| formula | space group | method | volume per atom [Å³ per atom] |
|---|---|---|---|
| SrAgNbO4 | P-6c2, No. 188 | DFT (r2SCAN) | 16.2 |